First-principles data

1. Ag, (001) slab, t<sub>film</sub> = 6.1 Å: PBE WF 4.35 eV; vs expt.: work function = 4.64 eV (fcc, single crystal, (001) face)